Simulation summary

Within DFT (r2SCAN), ordered Sr0.25Ca0.75S (No. 123) (-0.75% [110] uniaxial strain) is found to have a lowest optical phonon at the zone centre (negative if imaginary) of 75.31 cm⁻¹, a mean electronic relative permittivity of 4.513 and a long-wavelength refractive index (mean over directions) of 2.124.
Within DFT-PBEsol, CsAuSe3 (C2/c) (+2.4% shear strain between [001] and [010]) is found to have a lowest optical phonon at the zone centre (negative if imaginary) of 22.48 cm⁻¹.
O1-NiO2 was studied in HSE06+D3, where its lowest optical phonon at the zone centre (negative if imaginary) equals 575.7 cm⁻¹.
TiVGaAl (Pmmm) was studied in MACE-MPA-0 (machine-learned potential), where its lowest optical phonon at the zone centre (negative if imaginary) equals 165.5 cm⁻¹.